Within r²SCAN, the orthorhombic GaRuO4(010) surface (space group Cmmm, No. 65) is found to have a surface energy per unit area of 0.43 J m⁻².